Bi4 Cs1 K1 Mg4 Na2 in I4mm, tetragonal | DFT (LDA) (remark: doubtful: it includes the strain energy of another functional's geometry) | formation energy: -0.47 eV/atom
Cs1 F1 Sr1 Te1 in P4/nmm, tetragonal | SevenNet-0 (machine-learned potential) | formation energy: -2.05 eV/atom
Ag1 K2 Li1 S4 Ti1 in P1, triclinic | r2SCAN+rVV10 (remark: doubtful: it includes the strain energy of another functional's geometry) | formation energy: -1.28 eV/atom
Ge3 O12 Si1 Zn4 in Cm, monoclinic | MACE-MPA-0 (machine-learned potential) (remark: doubtful: it relaxed to a cell whose proportions differ from the given one's by over 8%) | formation energy: -1.87 eV/atom
As2 Bi2 O4 Se3 in Amm2, orthorhombic | r2SCAN+rVV10 (remark: doubtful: it includes the strain energy of another functional's geometry) | formation energy: -0.69 eV/atom
Ge2 Pd1 Pt3 in Pmc2₁, orthorhombic | SOGGA | formation energy: -0.46 eV/atom
BaNbRhO6 in P312 | DFT-r2SCAN | formation energy: -2.14 eV/atom
NiAu3As8 in R-3 | DFT-HSE06 | formation energy: -0.04 eV/atom
C2 Hf1 Zr3 in P3̄m1, trigonal | revTPSS (remark: doubtful: it includes the strain energy of another functional's geometry) | formation energy: -0.73 eV/atom
Hf1 Se2 Te6 Ti1 Zr2 in P1, triclinic | MACE-MPA-0 (machine-learned potential) (remark: doubtful: it includes the strain energy of another functional's geometry) | formation energy: -0.95 eV/atom
In7GaAs6Sb2 in Pm | DFT-PBEsol | formation energy: -0.16 eV/atom
Ag1 Au1 Li1 O4 P1 in I4̄, tetragonal | DFT (LDA) (remark: doubtful: it includes the strain energy of another functional's geometry) | formation energy: -1.49 eV/atom